Simulation summary

Task: estimate the GGA-PBEsol result for Sc3Co in P63/mmc (on the lattice of Sc3Sn).
Answer: electron spin polarization in an energy window around EF -5.27 % and max. atomic spin moment ms 0.649 μB

Task: estimate the N12 result for tetragonal FePdPt2 in P4/mmm (under uniaxial strain of +1.5% in the [110] direction, other dimensions fixed) (remark: doubtful).
Answer: electron spin polarization in an energy window around EF -51.01 %

Q: What does r2SCAN meta-GGA give for cubic AgCr4NiSe8 in F-43m (remark: doubtful: the run may have ended in a false, metastable or unconverged electronic or spin state)?
A: The electron spin polarization in an energy window around EF is -4.13 %.

Task: estimate the r2SCAN meta-GGA result for CoBi2O6 in P-31m.
Answer: electron spin polarization in an energy window around EF -94.09 %

Task: estimate the HSE06 hybrid DFT result for Sc3CoIn2 in P4/mmm (-1.2% biaxial strain in the (110) plane).
Answer: electron spin polarization in an energy window around EF 6.79 %, max. atomic spin moment ms 1.798 μB, E_strain 3.024 meV/atom and average in-plane stress (tensile positive) -2.007 GPa

Task: estimate the GGA-PBEsol result for orthorhombic Ca2MoCuN2 in Pmmm (remark: doubtful: it relaxed to a cell whose proportions differ from the given one's by over 8%).
Answer: electron spin polarization in an energy window around EF -35.81 %, GH 55.01 GPa, Young's modulus E in the Hill approximation 139.5 GPa, Drude plasma energy ħω_p averaged over directions 4.128 eV, directionally averaged resistivity–mean free path product 12.90 10⁻¹⁶ Ω m² and Poisson's ratio νH in the Hill approximation 0.268

Q: What does BLYP give for rhombohedral NiF3 in R-3c (constrained to the PdF3 lattice) (remark: doubtful)?
A: The electron spin polarization in an energy window around EF is -47.14 %.

Task: estimate the MS-PBEl result for cubic Mn2CoSn in F-43m (-1% equibiaxial strain in (111)) (remark: doubtful: the run may have ended in a false, metastable or unconverged electronic or spin state).
Answer: electron spin polarization in an energy window around EF -45.64 % and max. atomic spin moment ms 3.690 μB

Task: estimate the GGA-PBEsol result for CoCuAg8 in Cmmm (on the lattice of CoCuPt8).
Answer: electron spin polarization in an energy window around EF -56.10 % and max. atomic spin moment ms 1.381 μB

Task: estimate the WC result for hexagonal Sr2CoAuP2 in P-6m2 (remark: doubtful).
Answer: electron spin polarization in an energy window around EF -58.79 % and max. atomic spin moment ms 0.989 μB

Q: What does GGA-PBEsol give for rhombohedral InCrO2 in R-3m (remark: doubtful)?
A: The electron spin polarization in an energy window around EF is 64.45 %.

Task: estimate the HSE06 hybrid DFT result for VPt in Pm-3m (remark: doubtful).
Answer: electron spin polarization in an energy window around EF 40.03 %